Relaxed structures from a DFT study of these cases:
- an O vacancy with 2 N in place of 2 O beside it near the interface of amorphous Al2O3 on amorphous SiO2
- an O vacancy near the interface of amorphous Al2O3 on amorphous SiO2

They can include metastable forms and reference structures, such as a clean host or a free molecule. Learned potentials proposed many of the starting structures, and made any amorphous part.

A periodic cell (Al52N2O145Si35), relaxed in r2SCAN:
234
Lattice="11 0 0 0 11 0 0 0 24.3453" pbc="T T T"
Al 2.407 8.318 0.113
Al 5.307 0.987 0.187
Si 7.106 7.38 0.242
Al 2.484 2.947 0.253
O 2.882 6.299 0.281
O 1.071 1.933 0.408
Si 8.887 5.112 0.441
O 4.215 8.635 0.372
O 4.057 2.187 0.598
Al 5.987 4.79 0.607
O 2.424 10.206 0.627
Al 0.954 0.172 0.718
Al 10.526 2.787 0.835
O 9.396 1.544 1.083
O 7.634 4.309 1.176
O 6.056 6.514 1.193
O 8.068 8.275 1.236
Al 9.817 7.703 1.274
O 9.514 5.974 1.702
Al 3.877 9.912 1.687
O 5.104 0.176 1.779
O 1.887 7.93 1.774
O 2.603 3.757 1.884
Al 2.376 6.229 2.037
O 5.414 4.127 2.121
Al 4.137 2.98 2.269
O 10.921 3.526 2.386
Al 8.471 1.244 2.468
O 0.642 10.842 2.457
O 10.5 8.546 2.587
O 7.479 10.823 2.704
Al 7.346 9.095 2.785
Al 5.406 6.762 2.929
O 5.716 8.475 2.881
Al 1.264 9.162 2.907
Al 7.082 4.08 3.019
O 7.069 2.247 3.093
Al 10.31 5.085 3.066
O 1.145 5.53 3.083
O 3.047 9.868 3.231
Al 5.917 0.837 3.301
O 3.685 6.379 3.285
Al 1.444 3.708 3.395
O 4.43 2.017 3.697
Al 0.33 0.875 3.827
O 9.623 1.405 3.833
O 8.729 4.203 3.782
O 1.644 2.005 3.973
O 6.369 5.625 3.967
O 8.316 8.357 4.015
O 10.001 6.309 4.264
Al 10.125 8.031 4.312
O 0.898 8.5 4.536
O 2.807 4.059 4.564
O 5.547 10.824 4.689
Al 3.882 10.248 4.758
Al 3.051 5.751 4.94
Al 3.196 2.309 5.048
Al 9.39 2.753 4.99
O 10.909 3.716 5.081
O 0.208 10.891 5.332
Al 9.092 5.382 5.434
O 3.419 8.674 5.504
O 2.969 0.523 5.596
Al 7.871 8.335 5.738
Al 6.212 6.003 5.803
O 7.975 10.209 5.776
O 4.417 5.819 6.024
Al 1.764 8.245 6
O 7.923 6.497 6.074
O 6.083 7.872 6.121
Al 9.559 10.895 6.138
O 8.546 3.827 6.178
O 9.735 8.308 6.156
O 1.981 6.538 6.257
O 9.66 1.646 6.432
Al 6.458 10.99 6.431
Al 1.539 0.093 6.496
O 6.652 1.688 6.63
O 3.6 2.928 6.818
Al 10.881 4.024 6.837
O 10.3 5.648 6.769
Al 4.576 8.451 6.766
O 6.171 4.564 6.964
Al 7.245 3.183 7.145
O 5.017 10.135 7.054
O 1.669 9.514 7.33
Al 4.451 4.475 7.411
O 1.228 1.447 7.547
O 1.479 4.212 7.487
Al 9.881 7.148 7.612
O 9.918 10.749 7.876
Al 1.751 5.861 8.038
Al 2.312 2.772 8.065
O 7.107 10.239 8.12
Al 10.513 1.443 8.2
O 10.252 3.246 8.366
O 0.515 7.214 8.415
O 3.47 5.635 8.526
O 3.988 8.54 8.489
O 8.98 8.36 8.726
O 8.844 5.923 8.843
Al 5.596 9.573 8.758
Al 8.641 10.079 8.847
O 7.629 3.377 8.93
Al 2.455 9.316 8.953
O 4.726 3.676 9.128
Al 9.156 4.251 9.305
Al 7.904 7.248 9.506
O 6.305 8.05 9.672
O 2.051 2.753 9.819
O 5.261 10.952 9.825
Al 6.252 3.719 9.941
O 2.596 10.823 9.88
N 10.934 0.909 10.018
O 1.243 5.419 9.963
Al 4.106 5.175 10.164
Al 0.559 7.036 10.2
O 1.954 8.181 10.311
N 8.284 0.011 10.438
O 5.918 5.319 10.606
Al 1.643 1.237 10.677
Al 6.615 0.617 10.757
Si 9.685 0.645 11.005
O 9.542 4.183 11.001
Al 1.475 4.026 11.116
O 4.091 6.794 11.099
Al 4.028 10.754 11.109
O 6.427 2.43 11.211
O 7.872 6.945 11.228
Al 5.958 7.071 11.273
O 10.361 7.657 11.274
O 3.296 4.209 11.576
Si 3.003 7.908 11.589
O 3.778 9.241 11.861
O 3.07 0.938 12.032
O 5.687 0.052 12.141
O 0.911 2.41 12.069
Si 9.114 7.325 12.23
O 0.947 5.015 12.503
O 9.757 1.031 12.554
Si 9.198 4.488 12.553
Si 6.546 3 12.813
O 7.626 4.148 12.781
O 2.069 7.386 12.781
O 6.04 7.828 12.857
O 9.387 5.99 13.086
Si 10.762 2.158 13.227
Si 3.617 4.004 13.198
O 8.578 8.482 13.226
O 5.2 3.728 13.277
O 9.957 3.49 13.542
Si 1.657 5.994 13.536
Si 6.007 0.322 13.705
Si 3.158 1.115 13.673
O 6.899 1.698 13.705
O 2.928 2.704 13.895
Si 7.066 8.488 13.898
O 3.082 5.297 13.997
O 4.567 0.667 14.331
O 6.758 10.055 14.3
O 2.081 0.148 14.376
O 0.076 1.607 14.697
O 0.711 6.37 14.769
O 7.073 7.712 15.311
Si 1.003 0.579 15.515
O 0.204 10.335 16.112
Si 0.007 6.481 16.207
O 10.354 7.951 16.42
O 9.821 5.398 16.451
O 1.767 1.329 16.699
Si 6.875 7.794 16.912
Si 10.677 9.303 17.244
O 1.153 6.25 17.309
O 5.42 7.197 17.293
O 7.062 9.372 17.367
O 8.151 1.145 17.613
O 7.837 6.695 17.602
O 1.643 3.705 17.665
Si 8.875 5.477 17.779
O 3.184 8.189 17.907
O 8.216 3.975 17.955
O 9.432 9.927 18.038
Si 1.818 2.164 18.065
Si 7.955 10.552 18.106
Si 1.855 5.181 18.278
O 3.429 5.58 18.291
Si 4.216 7.009 18.325
O 0.721 8.967 18.411
Si 8.017 2.485 18.6
O 3.256 1.948 18.782
O 9.785 6.003 19.019
Si 2.216 8.929 18.959
O 0.703 1.606 19.122
O 2.711 10.436 19.116
O 6.527 2.268 19.233
O 7.29 10.75 19.581
O 1.135 5.182 19.739
Si 3.321 0.723 19.846
O 9.055 2.385 19.86
O 4.681 7.197 19.881
O 4.825 0.413 20.216
Si 6.335 0.94 20.17
Si 10.691 5.673 20.327
O 2.318 8.11 20.355
Si 0.752 1.3 20.736
O 2.332 1.082 21.1
O 9.73 4.638 21.108
Si 3.636 7.507 21.096
O 10.846 0.056 21.199
Si 9.599 3.063 21.245
O 0.01 6.763 21.441
O 0.115 2.551 21.529
O 6.635 1.323 21.677
O 3.341 6.198 21.984
O 4.293 8.636 22.044
O 9.934 8.905 22.167
O 8.623 2.721 22.478
Si 10.081 10.463 22.523
Si 0.023 7.807 22.667
O 8.619 0.11 22.773
Si 7.709 1.439 22.868
O 1.534 8.28 22.986
O 2.468 4.058 23.314
Si 3.415 5.349 23.357
Si 5.041 9.129 23.362
O 5.11 10.702 23.412
O 6.454 8.324 23.489
O 4.95 4.883 23.621
O 7.984 6.18 23.899
O 10.908 10.561 23.881
O 10.48 7.301 24.106
O 6.844 1.7 24.206
O 10.002 4.159 24.218

A periodic cell (Al52N2O145Si35), relaxed in r2SCAN:
234
Lattice="11 0 0 0 11 0 0 0 24.3453" pbc="T T T"
Al 1.879 9.194 0.008
Al 5.417 1.045 0.056
Al 2.482 2.841 0.066
O 3.821 8.999 0.233
O 0.911 2.043 0.273
O 3.025 6.139 0.33
Si 7.004 7.447 0.272
O 4.135 2.195 0.402
Si 8.768 5.195 0.391
Al 5.881 4.831 0.604
O 2.245 10.798 0.817
Al 10.47 2.888 0.864
Al 0.528 0.49 1.131
O 7.549 4.38 1.139
O 5.978 6.546 1.21
Al 9.817 7.79 1.18
O 8.043 8.318 1.218
O 9.726 1.387 1.399
O 9.476 6.064 1.604
O 1.719 8.25 1.551
Al 3.72 10.203 1.605
O 5.143 0.254 1.688
O 2.595 3.493 1.736
Al 2.334 6.583 1.841
Al 4.158 2.855 2.13
O 5.362 4.088 2.099
O 10.869 3.575 2.438
O 10.441 8.541 2.598
Al 8.533 1.162 2.663
O 1.171 5.599 2.743
O 7.473 10.762 2.772
O 0.491 10.988 2.839
Al 10.3 5.198 2.918
Al 5.368 6.807 2.934
Al 7.413 9.014 2.862
Al 1.173 9.327 2.932
O 7.081 2.229 2.978
Al 7.072 4.082 2.964
O 5.777 8.475 2.961
Al 1.546 3.75 3.108
Al 5.924 0.833 3.233
O 3.604 6.59 3.179
O 3.043 9.911 3.19
O 4.397 1.964 3.641
O 8.689 4.397 3.658
O 6.288 5.597 3.941
O 1.603 2.107 3.954
O 8.332 8.134 4.055
O 9.347 1.167 4.191
Al 0.161 1.128 4.326
Al 10.203 7.92 4.312
O 2.76 4.144 4.397
O 10.223 6.163 4.361
O 0.996 8.508 4.476
Al 3.015 5.828 4.723
Al 3.838 10.299 4.685
O 5.537 10.81 4.678
Al 3.099 2.367 4.978
Al 9.13 5.035 5.294
O 2.975 0.543 5.618
O 3.604 8.799 5.622
O 0.223 10.804 5.603
O 10.731 2.532 5.654
Al 6.162 5.892 5.741
Al 8.994 1.89 5.78
Al 7.976 8.065 5.819
O 4.328 5.815 5.868
Al 1.89 8.303 5.937
O 1.857 6.544 5.972
O 8.037 9.873 6.012
O 8.067 6.204 6.144
O 6.173 7.659 6.149
O 9.864 8.278 6.082
Al 6.639 10.899 6.103
O 7.038 1.585 6.202
O 8.463 3.562 6.189
Al 1.605 0.092 6.625
Al 9.761 10.077 6.579
O 3.447 2.955 6.726
O 10.373 5.139 6.677
O 5.954 4.484 6.907
Al 4.829 8.543 6.862
O 9.386 0.786 7.109
Al 7.028 3.125 7.087
Al 10.771 3.467 7.112
Al 4.161 4.595 7.264
O 1.741 9.441 7.342
O 5.82 9.967 7.299
Al 1.417 5.756 7.526
O 1.332 4.013 7.687
Al 9.497 6.285 7.72
O 1.25 1.269 7.847
O 3.096 5.809 8.249
Al 2.359 2.702 8.293
O 0.176 6.771 8.373
O 8.486 7.619 8.409
O 10.18 9.925 8.364
O 10.046 2.729 8.54
O 4.091 8.777 8.462
Al 10.472 0.898 8.572
O 7.075 3.044 8.836
O 8.627 5.17 8.917
Al 2.551 9.419 8.948
O 4.119 3.774 9.041
Al 5.89 9.477 9.03
Al 9.076 9.014 9.343
Al 7.402 6.428 9.37
O 6.12 7.787 9.519
Al 8.811 3.365 9.629
O 5.358 0.068 9.661
Al 5.732 3.682 9.807
O 7.628 9.951 9.784
O 2.69 10.925 9.855
O 1.837 2.702 10.027
Al 3.267 5.256 10.015
O 6.021 5.386 10.108
Al 0.544 6.992 10.066
O 1.876 8.204 10.14
O 1.443 5.478 10.307
N 10.954 0.568 10.38
Al 6.912 0.514 10.488
N 8.345 1.629 10.589
O 10.048 7.889 10.735
Al 1.65 1.131 10.857
O 9.978 3.943 11.023
O 3.953 6.715 10.966
Al 4.177 10.858 11.016
O 7.731 6.838 11.077
Al 5.789 7.015 11.132
O 5.814 2.687 11.229
Si 9.699 1.043 11.295
Al 1.244 3.924 11.343
Si 2.945 7.931 11.431
O 3.22 4.219 11.629
O 3.82 9.23 11.575
O 5.875 0.085 11.938
Si 8.985 7.33 11.932
O 3.11 0.902 12.055
O 0.9 2.348 12.362
O 7.729 4.164 12.35
Si 9.331 4.448 12.443
Si 6.46 3.204 12.629
O 1.962 7.416 12.598
O 9.564 6.042 12.688
O 5.957 7.881 12.667
O 0.904 4.934 12.762
O 9.816 0.994 12.905
O 8.52 8.46 12.975
Si 3.72 4.176 13.193
O 5.341 4.182 13.304
Si 6.112 0.424 13.508
Si 10.738 2.211 13.528
Si 1.663 6.083 13.544
O 6.823 1.897 13.553
Si 3.258 1.2 13.671
O 9.843 3.54 13.668
Si 7.015 8.539 13.685
O 3.212 2.796 13.91
O 3.116 5.461 13.99
O 6.872 10.131 14.087
O 4.657 0.578 14.184
O 2.126 0.368 14.457
O 0.758 6.644 14.743
O 0.138 1.849 15.036
O 6.997 7.729 15.087
Si 1.1 0.716 15.661
O 0.277 10.425 16.121
Si 0.07 6.594 16.19
O 9.887 5.486 16.337
O 10.443 8.043 16.554
Si 6.901 7.847 16.698
O 1.902 1.305 16.91
O 7.233 9.424 17.032
O 1.227 6.252 17.241
O 5.45 7.37 17.233
Si 10.769 9.436 17.297
O 7.838 6.715 17.373
O 8.182 1.216 17.523
Si 8.884 5.52 17.625
O 1.782 3.728 17.827
O 8.216 4.021 17.823
O 3.269 8.403 17.948
Si 7.981 10.591 17.907
O 9.485 10.042 18.052
Si 1.979 2.191 18.241
Si 1.937 5.27 18.285
O 3.489 5.735 18.254
Si 4.275 7.17 18.303
Si 8.129 2.541 18.526
O 0.846 9.254 18.472
O 3.436 1.981 18.915
O 9.756 6.044 18.894
Si 2.315 9.072 19.068
O 0.907 1.613 19.339
O 7.103 10.643 19.262
O 6.77 2.272 19.399
O 2.902 10.488 19.535
O 9.312 2.533 19.655
O 1.159 5.375 19.714
O 4.744 7.273 19.866
Si 3.496 0.87 20.098
Si 6.534 0.852 20.173
Si 10.678 5.831 20.211
O 2.324 8.044 20.317
O 4.995 0.678 20.546
Si 0.954 1.428 20.968
Si 9.648 3.189 21.115
O 9.833 4.763 21.062
Si 3.663 7.517 21.076
O 10.832 7.045 21.237
O 2.547 1.391 21.33
O 0.33 0.087 21.615
O 7.278 0.704 21.575
O 0.078 2.611 21.613
O 3.375 6.23 21.983
O 4.257 8.728 21.959
O 8.455 2.911 22.168
O 9.843 9.139 22.282
Si 10.922 7.928 22.57
Si 7.933 1.51 22.789
Si 10.352 10.564 22.802
O 1.427 8.459 22.862
O 9.227 0.632 23.182
O 2.506 4.031 23.193
Si 3.453 5.327 23.336
Si 4.869 9.247 23.327
O 5.114 10.806 23.28
O 5.009 4.853 23.512
O 6.234 8.404 23.626
O 7.884 6.279 23.867
O 6.956 1.746 24.043
O 10.424 7.319 23.986
O 9.811 4.133 24.204
O 0.073 10.248 24.262

A periodic cell (Al52N2O145Si35, charge +3, net moment 1 μB), relaxed in r2SCAN:
234
Lattice="11 0 0 0 11 0 0 0 24.3453" pbc="T T T"
Al 2.419 8.364 0.011
Al 5.382 0.978 0.108
Al 2.515 2.881 0.101
O 2.893 6.335 0.147
Si 7.122 7.363 0.22
O 4.213 8.696 0.339
O 1.058 1.926 0.365
Si 8.895 5.1 0.382
O 4.078 2.113 0.479
Al 6.004 4.761 0.557
O 2.37 10.263 0.583
Al 0.88 0.192 0.77
Al 10.53 2.763 0.84
O 7.661 4.303 1.137
O 6.068 6.493 1.162
Al 9.842 7.737 1.18
O 8.085 8.259 1.226
O 9.475 1.491 1.251
O 9.577 6.004 1.591
Al 3.838 10.006 1.571
O 5.158 0.173 1.726
O 2.667 3.674 1.742
O 1.88 7.959 1.663
Al 2.408 6.28 1.883
Al 4.189 2.883 2.149
O 5.451 4.052 2.062
O 10.92 3.499 2.409
O 0.608 10.832 2.52
Al 8.522 1.201 2.629
O 10.533 8.468 2.56
Al 7.429 9.027 2.818
Al 1.27 9.161 2.83
O 7.501 10.773 2.804
Al 10.339 5.125 2.938
O 1.192 5.494 2.887
Al 5.451 6.722 2.893
Al 7.136 4.046 2.966
O 5.826 8.401 2.987
O 7.1 2.22 3.114
O 3.08 9.849 3.148
Al 1.55 3.635 3.15
O 3.7 6.381 3.154
Al 5.942 0.813 3.258
O 4.426 1.952 3.632
O 8.771 4.366 3.661
O 1.678 1.95 3.853
O 6.39 5.554 3.925
Al 0.318 0.844 3.952
O 9.572 1.256 4.055
O 8.419 8.286 4.062
O 10.201 6.186 4.33
Al 10.231 7.931 4.283
O 2.733 4.04 4.45
O 0.995 8.513 4.473
Al 3.873 10.275 4.64
Al 3.048 5.724 4.74
O 5.57 10.783 4.703
Al 3.157 2.309 4.976
Al 9.142 5.061 5.319
O 0.248 10.833 5.49
O 3.016 0.511 5.591
Al 9.421 2.112 5.597
O 10.941 2.946 5.58
O 3.603 8.784 5.582
Al 6.237 5.874 5.728
O 4.41 5.701 5.814
Al 7.93 8.139 5.765
Al 1.907 8.304 5.913
O 8.416 3.501 6.068
O 8.074 6.302 6.059
O 1.988 6.559 6.071
O 6.161 7.657 6.133
O 8.036 9.934 6.107
O 9.884 8.244 6.171
Al 6.577 10.939 6.205
Al 1.614 0.133 6.561
Al 9.768 10.183 6.563
O 6.616 1.561 6.651
O 3.538 2.929 6.709
O 10.337 5.302 6.688
Al 4.789 8.478 6.811
O 9.484 0.968 6.951
O 6.094 4.537 6.989
Al 7.092 3.104 7.141
Al 0.01 3.762 7.078
Al 4.319 4.535 7.247
O 1.743 9.482 7.3
O 5.749 9.897 7.333
Al 9.723 6.73 7.508
O 1.553 4.179 7.733
O 1.312 1.372 7.76
Al 1.793 5.908 7.752
Al 2.526 2.756 8.27
O 3.493 5.875 8.31
O 10.361 10.165 8.326
Al 10.556 1.173 8.403
O 10.14 2.981 8.435
O 0.392 6.896 8.42
O 8.721 8.006 8.454
O 3.984 8.711 8.459
O 8.675 5.595 8.725
O 7.312 3.277 8.946
Al 2.441 9.406 8.946
O 4.254 3.652 9.015
Al 5.523 9.464 9.001
Al 8.962 3.945 9.326
Al 7.652 6.9 9.329
Al 9.649 9.064 9.495
O 6.233 7.988 9.631
Al 5.845 3.758 9.819
O 5.352 10.995 9.814
O 2.624 10.862 9.94
O 1.942 2.661 9.981
Al 3.684 5.347 10.095
O 1.722 5.433 10.195
Al 0.699 6.864 10.18
O 1.886 8.236 10.213
N 10.841 0.79 10.261
O 5.678 5.414 10.313
O 8.174 1.289 10.557
Al 6.504 0.96 10.784
O 10.22 7.693 10.826
N 8.778 9.919 10.841
Al 1.636 1.164 10.878
O 9.711 4.113 10.887
O 7.782 6.809 11.082
O 3.989 6.877 11.108
Si 9.41 0.458 11.206
O 5.929 2.638 11.226
Al 5.852 7.044 11.238
Al 4.062 10.803 11.186
Al 1.529 3.906 11.282
Si 2.884 7.975 11.569
O 3.343 4.184 11.673
O 3.679 9.285 11.887
Si 9.039 7.289 12.004
O 5.688 0.127 12.105
O 3.082 0.961 12.116
O 0.833 2.281 12.188
O 7.611 4.224 12.434
Si 9.23 4.439 12.395
O 0.892 4.881 12.601
O 1.802 7.347 12.575
O 9.73 0.831 12.732
O 6.05 7.909 12.744
Si 6.44 3.202 12.756
O 9.517 5.982 12.788
O 8.606 8.406 13.07
Si 10.64 2.059 13.326
Si 3.66 4.139 13.294
O 5.269 4.055 13.438
O 9.78 3.4 13.473
Si 1.546 6.005 13.526
O 6.853 1.856 13.567
Si 6.055 0.421 13.669
Si 3.198 1.192 13.763
Si 7.105 8.552 13.78
O 3.045 2.79 13.966
O 3.016 5.444 14.002
O 6.895 10.152 14.138
O 4.624 0.682 14.349
O 2.086 0.273 14.451
O 0.588 6.493 14.693
O 0.018 1.674 14.828
O 7.097 7.808 15.202
Si 0.99 0.642 15.6
O 0.243 10.344 16.137
Si 10.937 6.557 16.165
O 9.772 5.447 16.378
O 10.274 8.01 16.436
O 1.741 1.371 16.795
Si 6.88 7.891 16.809
O 1.138 6.315 17.197
O 5.394 7.369 17.163
Si 10.67 9.338 17.27
O 7.116 9.459 17.265
O 7.779 6.745 17.508
O 8.147 1.211 17.576
O 1.737 3.796 17.627
Si 8.812 5.526 17.696
O 8.156 4.031 17.894
O 3.223 8.405 17.91
Si 1.856 2.276 18.107
O 9.458 10.017 18.07
Si 7.972 10.618 18.066
Si 1.882 5.298 18.188
O 3.432 5.76 18.195
Si 4.234 7.178 18.245
O 0.705 8.946 18.43
Si 7.986 2.547 18.551
O 3.292 2.005 18.804
O 9.73 6.048 18.934
Si 2.194 9.012 18.992
O 0.734 1.817 19.213
O 6.507 2.301 19.203
O 2.537 10.543 19.288
O 7.284 10.789 19.536
O 1.139 5.305 19.642
O 9.04 2.488 19.813
O 4.746 7.29 19.799
Si 3.313 0.808 19.897
Si 6.311 0.959 20.115
O 4.814 0.395 20.184
Si 10.691 5.778 20.206
O 2.351 8.105 20.328
Si 0.813 1.449 20.802
Si 3.692 7.507 21.02
O 9.798 4.736 21.057
O 2.396 1.295 21.176
Si 9.557 3.175 21.193
O 10.998 0.14 21.295
O 10.965 6.918 21.286
O 6.595 1.361 21.632
O 0.02 2.597 21.622
O 3.398 6.171 21.873
O 4.295 8.611 22.039
O 9.919 9.032 22.097
O 8.491 2.926 22.383
Si 0.009 7.896 22.549
Si 10.11 10.575 22.539
O 8.699 0.324 22.695
Si 7.687 1.574 22.781
O 1.508 8.357 22.909
O 2.482 4.054 23.223
Si 3.441 5.339 23.253
Si 5.078 9.123 23.319
O 5.186 10.693 23.351
O 6.478 8.312 23.474
O 4.96 4.864 23.581
O 7.993 6.169 23.855
O 10.424 7.377 23.964
O 10.801 10.521 23.98
O 6.886 1.768 24.166
O 10.006 4.108 24.206

A periodic cell (Al52N2O145Si35, charge +4), relaxed in r2SCAN:
234
Lattice="11 0 0 0 11 0 0 0 24.3453" pbc="T T T"
Al 2.443 8.228 0.082
Al 5.295 0.985 0.171
Al 2.485 2.933 0.239
O 2.899 6.272 0.246
Si 7.101 7.352 0.23
O 1.075 1.907 0.405
Si 8.874 5.079 0.406
O 4.24 8.597 0.377
O 4.042 2.164 0.618
Al 5.996 4.762 0.616
O 2.424 10.156 0.572
Al 0.98 0.14 0.683
Al 10.53 2.763 0.795
O 9.359 1.545 1.056
O 7.647 4.285 1.186
O 6.059 6.492 1.197
Al 9.813 7.7 1.233
O 8.066 8.249 1.231
O 9.556 5.957 1.63
Al 3.873 9.902 1.614
O 1.888 7.869 1.741
O 5.103 0.162 1.777
O 2.612 3.784 1.873
Al 2.398 6.165 2.01
O 5.431 4.105 2.143
Al 4.136 2.975 2.267
O 10.928 3.517 2.346
O 0.648 10.805 2.416
Al 8.46 1.23 2.465
O 10.515 8.512 2.559
O 7.458 10.815 2.746
Al 1.267 9.117 2.846
Al 7.356 9.074 2.755
Al 5.431 6.741 2.938
O 5.74 8.455 2.917
Al 7.106 4.067 3.015
Al 10.315 5.094 3.011
O 7.079 2.233 3.131
O 1.138 5.506 3.08
O 3.038 9.837 3.164
Al 5.906 0.837 3.273
O 3.699 6.352 3.283
Al 1.442 3.676 3.369
O 4.42 1.994 3.7
Al 0.336 0.847 3.774
O 9.647 1.397 3.779
O 8.779 4.192 3.752
O 1.66 1.965 3.933
O 6.433 5.601 3.973
O 8.353 8.409 4.013
O 9.977 6.309 4.23
Al 10.158 8.03 4.281
O 0.951 8.488 4.513
O 2.762 4.034 4.576
Al 3.814 10.309 4.639
O 5.501 10.851 4.739
Al 3.07 5.721 4.913
Al 9.392 2.714 4.971
Al 3.178 2.318 5.053
O 10.936 3.62 5.12
O 0.218 10.88 5.296
Al 9.066 5.35 5.385
O 2.994 0.538 5.621
O 3.506 8.857 5.609
Al 7.844 8.3 5.701
Al 6.223 5.945 5.797
O 7.916 10.149 5.932
O 4.442 5.663 5.966
O 6.057 7.788 5.957
Al 1.836 8.301 5.982
O 8.483 3.794 6.107
O 7.965 6.502 6.135
O 9.749 8.391 6.123
Al 9.579 10.696 6.109
Al 6.459 0.086 6.255
O 2.064 6.594 6.252
O 9.514 1.51 6.354
Al 1.522 0.133 6.467
O 10.321 5.665 6.682
O 6.606 1.671 6.814
Al 10.988 4.096 6.804
Al 4.751 8.563 6.76
O 3.559 2.903 6.863
O 6.201 4.583 7.062
Al 7.262 3.193 7.184
O 1.65 9.568 7.317
Al 4.454 4.444 7.398
O 5.762 9.919 7.378
O 1.182 1.497 7.511
Al 9.854 7.135 7.528
O 1.521 4.274 7.592
O 9.991 10.706 7.816
Al 10.401 1.495 7.952
Al 1.828 5.963 8.021
Al 2.278 2.769 8.137
O 10.229 3.265 8.24
O 0.478 7.281 8.355
O 3.966 8.668 8.427
O 3.55 5.695 8.499
O 8.871 8.395 8.677
O 8.932 5.918 8.856
Al 2.415 9.408 8.926
O 7.666 3.36 8.97
Al 5.506 9.374 9.02
O 4.694 3.647 9.154
Al 9.415 9.938 9.223
Al 9.203 4.224 9.313
Al 7.947 7.186 9.542
O 6.343 7.989 9.712
N 10.713 1.002 9.834
O 2.652 10.917 9.837
Al 6.249 3.675 9.946
O 1.314 5.58 9.918
O 5.422 10.882 9.881
O 1.829 2.707 9.971
Al 4.181 5.224 10.116
Al 0.551 7.154 10.141
O 1.976 8.243 10.234
N 10.808 10.52 10.347
O 8.334 0.03 10.362
O 5.958 5.299 10.586
Al 1.572 1.082 10.776
Al 6.711 0.627 10.861
O 9.702 4.058 10.988
Al 1.564 4.22 10.972
O 4.137 6.831 11.056
O 6.48 2.406 11.241
O 10.288 7.68 11.19
Al 4.07 10.807 11.158
Si 9.817 0.619 11.256
O 7.878 6.858 11.257
Al 5.994 7.002 11.34
O 3.326 4.28 11.486
Si 2.999 7.907 11.527
O 3.756 9.255 11.81
O 2.985 0.927 12.044
O 5.684 0.103 12.188
O 0.281 1.294 12.195
Si 9.134 7.253 12.243
O 0.969 4.802 12.501
O 8.971 1.064 12.568
Si 9.353 4.357 12.555
O 1.96 7.273 12.577
O 7.768 4.043 12.788
O 6.043 7.875 12.839
Si 6.566 3.021 12.855
O 9.517 5.894 13.016
Si 3.648 4.067 13.123
O 5.242 3.867 13.171
O 8.593 8.427 13.214
Si 10.243 1.729 13.45
Si 1.62 5.931 13.476
O 10.076 3.303 13.564
Si 3.053 1.15 13.698
Si 5.921 0.337 13.791
O 2.929 2.761 13.766
O 6.71 1.768 13.858
O 3.091 5.348 13.919
Si 7.074 8.503 13.899
O 4.424 0.576 14.335
O 6.756 10.077 14.29
O 1.873 0.335 14.385
O 0.659 6.35 14.673
O 10.457 1.004 14.837
O 7.081 7.701 15.28
Si 0.802 0.465 15.598
Si 10.988 6.438 16.147
O 0.531 10.082 16.317
O 9.818 5.334 16.386
O 10.289 7.88 16.427
O 1.348 1.542 16.618
Si 6.886 7.793 16.882
O 1.187 6.251 17.192
O 5.397 7.305 17.254
Si 10.704 9.146 17.347
O 7.138 9.356 17.324
O 7.791 6.628 17.537
O 8.159 1.123 17.591
O 1.738 3.771 17.657
Si 8.85 5.429 17.702
O 8.192 3.935 17.898
Si 1.727 2.223 18.016
O 3.176 8.282 17.987
O 9.492 9.946 18.028
Si 7.997 10.531 18.09
Si 1.897 5.253 18.231
O 3.456 5.673 18.275
Si 4.236 7.097 18.328
O 3.187 1.777 18.559
Si 7.995 2.461 18.561
O 0.618 8.683 18.583
O 9.755 5.974 18.939
Si 2.13 8.866 19.068
O 0.652 1.783 19.164
O 6.507 2.225 19.201
O 2.433 10.415 19.289
O 7.295 10.717 19.554
O 1.148 5.275 19.679
Si 3.254 0.706 19.774
O 9.021 2.397 19.838
O 4.75 7.235 19.874
O 4.772 0.34 20.074
Si 6.283 0.875 20.102
Si 10.688 5.715 20.237
O 2.339 8.011 20.424
Si 0.78 1.408 20.747
O 2.379 1.275 21.048
O 9.763 4.661 21.043
Si 3.707 7.459 21.098
O 10.954 0.095 21.209
Si 9.537 3.102 21.211
O 10.937 6.822 21.356
O 6.546 1.268 21.63
O 0.011 2.538 21.62
O 3.422 6.14 21.968
O 4.287 8.608 22.07
O 9.94 8.981 22.095
O 8.453 2.84 22.382
Si 10.103 10.537 22.485
Si 10.99 7.835 22.591
O 8.666 0.241 22.687
Si 7.643 1.488 22.789
O 1.499 8.25 22.985
O 2.453 4.034 23.298
Si 3.441 5.294 23.334
Si 5.06 9.106 23.362
O 5.105 10.681 23.428
O 6.478 8.318 23.483
O 4.953 4.799 23.642
O 7.964 6.144 23.883
O 10.862 10.56 23.889
O 10.392 7.352 24.013
O 6.828 1.707 24.166
O 9.97 4.106 24.163
